gas-phase ligand-exchange reaction GaH(CH3)2 + BH3 → GaH2(CH3) + BH2CH3 | collision theory for hard spheres 5 Å across (remark: not checked against measurements; no saddle was found, and the real rate may be far lower) | upper-bound log₁₀[k∞(100 °C)/(cm³ molec⁻¹ s⁻¹)] -9.2 | upper-bound log₁₀[k∞(200 °C)/(cm³ molec⁻¹ s⁻¹)] -9.1 | upper-bound log₁₀[k∞(300 °C)/(cm³ molec⁻¹ s⁻¹)] -9.1 | upper-bound log₁₀[k∞(400 °C)/(cm³ molec⁻¹ s⁻¹)] -9.1
Mn substituting for Si at the coincidence interface of tetragonal MoSi2(110) with Si-terminated 3C-SiC(111), substituting on the most compressed Si site, one solute atom per 0.71 nm², matched at 4:9 surface cells, rotated by 0.1°, SiC strained by -2% and -2.3% | r2SCAN (remark: not checked against measurements; an idealized interface, with no sites tried inside the SiC) | bulk-to-segregation-site energy difference for the solute, substitutional in bulk MoSi2 as reference (negative = exothermic segregation) 0.43 eV
SiGe (F-43m) with 6.25% of the Si atoms replaced by Mg (1.5×10²¹ cm⁻³), ordered alloy, periodic array of neutral dopants, at the undoped r2SCAN lattice, no spin-orbit coupling | LAK on r²SCAN geometries (remark: the same calculation in HSE06 missed its lab check) | computed dopant-induced band-gap change ΔEg between host-derived band edges -0.305 eV
ordered Hf0.5Zr0.5O2 (space group No. 7), Y–W defect pair (Y_Hf–W_Hf), an ordered alloy, in its lowest form at each charge | r2SCAN (remark: not checked against measurements) | minimum principal component of the elastic dipole tensor, charge state +1, Fermi level at the valence band maximum (positive for expansion) -0.4 eV | second-largest principal value of the elastic dipole tensor Pij at q = +1 with the Fermi level at the valence band edge (positive sign for expansion) 4.2 eV | highest principal component of the elastic dipole tensor, P_max (charge state +1, Fermi level at the valence band maximum, positive for expansion of the host) 6.8 eV
H-Ge(100) surface (2×1, 1 H on each dimer atom), etch step (*Ge)2(*GeH)Ge(NH2) + H2O(g) → (*Ge)2Ge(NH2)(OH) + *GeH2 (H2O breaking the Ge-Ge dimer bond), 1.28 nm² cell | r²SCAN+rVV10 | change in surface-normal dipole per cell at the TS vs. the pre-reaction surface (outward positive) 0.01 e Å | net charge on the reacting O atom at the transition state from Hirshfeld population analysis -0.22 e | net charge on the reacting H atom at the transition state from Hirshfeld population analysis 0.09 e | outward supercell dipole with surface-bound products minus that of the starting surface 0.03 e Å
ScF3(100), fivefold site, reaction Sc(acnac)3* → Sc vacancy + Sc(acnac)3(g) (acnac = 4-iminopent-2-en-2-olate) at a top Sc atom (originally bonded to 5 F), 1.62 nm² cell | HSE06-D3(BJ)//r²SCAN+rVV10 (remark: not checked against measurements; a state may be metastable; crowded by its periodic images; includes a rearrangement of the surface; the vacancy's form may be peculiar to r2SCAN+rVV10) | ΔE_des of the etch product 4.18 eV
amorphous gallium zinc oxide with an atomic Ga:Zn ratio of 5:1, O atom (bonded to 3 Ga; 2.64 Å from the defect) at interstitial H (charge -1; as H on metal; nearest metals Ga at 1.6 Å, Zn at 1.9 Å, Ga at 3.0 Å, Ga at 3.2 Å and Ga at 3.2 Å) | r2SCAN (remark: such values missed their lab check; a learned potential made the glass; usually not the lowest form at this charge) | ¹⁷O NMR quadrupolar coupling parameter C_Q 5.86 MHz | EFG asymmetry parameter η 0.38
Fe-doped wurtzite GaN with Fe on 16.7% of cation sites, stress-free, one quasi-random Ga40Fe8N48 cell | r2SCAN (remark: not checked against measurements; an electronic state is unsure) | unit-cell edge length a 3.194 Å | lattice constant c 5.191 Å
fluorinated m-ZrO2(-111), F areal density 18.0 × 10¹⁴ cm⁻², ligand transfer F* + AlH(CH3)2 → H* + AlF(CH3)2, which hands H to a top Zr atom (originally bonded to 5 F and 3 O), 1.33 nm² cell | r²SCAN+rVV10 (remark: not checked against measurements; the starting site has a lower form; the surface is metastable, as it has a lower form) | adsorption energy E_ads prior to reaction, with negative values for exothermic adsorption -1.73 eV | reaction energy to the adsorbed products, referenced to the separated reactants, excluding desorption -1.17 eV | ΔE_rxn (separated reactants → separated products, lowest-energy surface configuration found) -0.02 eV
clean m-HfO2(-111), C atom (in C4H10Ga; bonded to 3 H and C; 2.3 Å above the adsorbate-free surface's top heavy atom) of the adsorbed product of the step GaEt3 → GaEt2* + Et*, coverage 0.76 per nm² | r²SCAN+rVV10 (remark: the product may have lower forms) | distance from C to its nearest bonded H neighbour 1.09 Å | longest C-H bond distance 1.10 Å | bond distance R(C–C) 1.53 Å
a single W adatom on Ti(0001) under 1.5% of biaxial compression | r²SCAN+rVV10 (remark: this method missed its lab check on metal adatoms; functionals disagree on its spin) | adatom adsorption energy E_ads (gas-phase atom as zero, negative if bound) -5.569 eV
Cu diffusion along the coincidence interface between Ir (111) and the O-terminated (0001) face of α-quartz SiO2, matched at 13:4 surface cells, rotated by 13.9°, SiO2 strained by -0.4% and -0.4% | r2SCAN (remark: this method missed its lab check; an idealized interface) | diffusion activation energy along [-101], including any defect formation 0.95 eV | diffusion activation energy along [1-21], including any defect formation 0.95 eV | activation energy in the easiest direction minus the bulk value -3.07 eV | activation energy in the easiest direction minus the bulk value, plus the segregation energy -4.07 eV
alpha-Al2O3 (space group No. 167), Mo at an interstitial site, net spin 2 μB at charge +2 and 1 μB at charge +1 | HISS | total mass-weighted distortion ΔQ (+2/+1) 0.99 amu^½ Å | largest shift in atomic position between the relaxed +2 and +1 charge states 0.07 Å
pristine (110) facet of Cu, ordered monolayer of the phosphonic acid C18H39O3P (R-PO(OH)2 → RPO3H* + ½ H2, R = octadecyl) | optB88-vdW on rev-vdW-DF2 geometries (remark: this kind of calculation missed its lab check) | most favourable monolayer density in terms of energy per molecule (of 3.19, 3.72 and 4.46) 4.46 molecules/nm²
the reaction Ta(CH3)3Cl2(g) + H2(g) + NH3(g) → TaN(s) + 3 CH4(g) + 2 HCl(g) | r²SCAN+rVV10//rev-vdW-DF2 (remark: this method missed its lab check, putting depositions too far uphill) | electronic energy of reaction -2.63 eV | thermodynamic driving force as ΔG of reaction at 200 °C, each gas at 1 bar -3.53 eV | thermodynamic driving force as ΔG of reaction at 300 °C, each gas at 1 bar -3.70 eV | thermodynamic driving force as ΔG of reaction at 400 °C, each gas at 1 bar -3.87 eV
ZrC (space group No. 225), Mg_i migration | PBEsol on r²SCAN geometries (remark: not checked against measurements) | migration energy for three-dimensional diffusion 1.47 eV | solution energy at the highest saddle point, relative to bulk Mg 8.48 eV
β-Si3N4, As-for-Si substitution, charge -3, As relaxed off the site, like an interstitial beside a vacancy, no free-carrier scattering, 1e20 defects/cm³, averaged over directions | PBEsol (partly with r²SCAN force constants) + T-matrix and Boltzmann transport (remark: the same calculation in r2SCAN missed its lab check on dopants that give free carriers; the defect's scattering is probably a little low; this method makes the pure crystal's conductivity far too high; a defect's relative effect may be much too large) | suppression of the phonon thermal conductivity at 300 K 70 %
amorphous indium zinc oxide with an atomic In:Zn ratio of 1:2, O atom (bonded to 2 In and 2 Zn; 3.24 Å from the defect) at an O vacancy holding two H (charge 0; as two H on metals; the missing O was bonded to 2 In and 2 Zn; nearest metals Zn at 1.9 Å, In at 2.4 Å, Zn at 2.6 Å, In at 2.8 Å and Zn at 3.0 Å) | HSE06 on r²SCAN geometries (remark: such values missed their lab check; a learned potential made the glass) | ¹⁷O NMR quadrupolar coupling parameter C_Q 1.99 MHz
La2O3 (0001) (hexagonal, hydroxylated, 10.0 OH/nm²), reaction OH* + N2H4 → NHNH2* + H2O (surface group's replacement), 1.20 nm² cell | rev-vdW-DF2//r²SCAN+rVV10 (remark: not checked against measurements) | E_ads of the unreacted molecule (negative = bound) -0.75 eV | E(separated products) − E(separated reactants) 0.76 eV | reaction energy from separated reactants to separated products, best site found 0.58 eV | reaction energy to the adsorbed product state, referenced to the separated reactants, before desorption 0.25 eV | desorption energy E_des (gaseous product) 0.51 eV
reaction NH2* + O* → NH* + OH* on Al/Cu-terminated θ-CuAl2(101) | harmonic transition-state theory on rev-vdW-DF2 (remark: this method missed its lab check on barriers) | log10 k_fwd (s⁻¹ per site, unit coverages) at 200 °C -0.7 | log10 k_fwd (s⁻¹ per site, unit coverages) at 300 °C 1.6 | log10 k_fwd (s⁻¹ per site, unit coverages) at 400 °C 3.2 | log10(k_rev/s⁻¹) at 300 °C, per site at unit coverages 7.5
a-Si:H with 10 at.% H (H12Si108 model), reaction Si-Si + HCl → Si-Cl + H-Si of one molecule with one Si-Si bond, mean over 3 typical bonds | rev-vdW-DF2 on r²SCAN+rVV10 geometries (remark: the same calculation in r2SCAN+rVV10 missed its lab check on reaction energies; a learned potential made the glass; some cells of the glass have a lower form; many such bonds gave no path; at some sites the attacked bond doesn't fully break) | overall reaction energy from the free gas molecule and guest-free glass to the product (negative if downhill) 0.31 eV
hexagonal GeO2, Y–N defect pair (Y_Ge–N_O), charge 0, spin 1, about C1 symmetry, nucleus: O with 2 Ge at 1.73 to 1.74 Å, 2.78 Å from the atom with the most spin | HSE06 | ¹⁷O principal hyperfine coupling constant (smallest in magnitude) -3.15 MHz | ¹⁷O principal hyperfine coupling constant (middle by magnitude) -4.18 MHz | largest-magnitude principal value of the ¹⁷O hyperfine tensor -7.70 MHz | core-polarisation term of the isotropic ¹⁷O HFCC 0.97 MHz
a-Hf0.5Zr0.5O2 on a-SiO2, O atom (bonded to 1 Si at 1.64 Å, 1 Hf at 2.21 Å and 1 Zr at 2.21 Å; 4.5 Å from the defect's centre; 0.9 Å into the amorphous Hf0.5Zr0.5O2 from the interface) at an O vacancy (charge 0; 3.1 Å into the amorphous SiO2 from the interface) in a stack | PBEsol ΔSCF on HSE06 geometries (remark: atoms' shifts narrowly missed their lab check; one small model of the interface) | defect-induced shift in the O 1s binding energy of the same atom -0.02 eV | initial-state contribution to the O 1s core-level shift relative to the same atom without the defect 0.01 eV | final-state contribution to the O 1s core-level shift relative to the same atom without the defect -0.03 eV
H3PO4-assisted Si-Ge hydrolysis step in aqueous etching of SiGe (modeled by the SiH(GeH3)(OH)-GeH3 cluster), 3 further explicit waters, etchant at 1 mol/L, direct path with no adduct | ωB97M-V/SMD//B3LYP-D4 (remark: this method missed its lab check) | Gibbs free energy of the reactant complex relative to the separated reactants at 25 °C 16.9 kJ mol⁻¹ | free energy of activation for the first step (Si–O bond formation with Si–Ge bond scission and H transfer) measured from the separated reactants at 25 °C 97.2 kJ mol⁻¹ | Gibbs free energy of the intermediate (bond cleaved, new group on the central atom) relative to the separated reactants at 25 °C 81.6 kJ mol⁻¹ | ΔG‡ of TS2 (2 H transfers) measured from the separated reactants at 25 °C 83.2 kJ mol⁻¹ | free energy of the product complex with respect to the isolated reactants at 25 °C -57.8 kJ mol⁻¹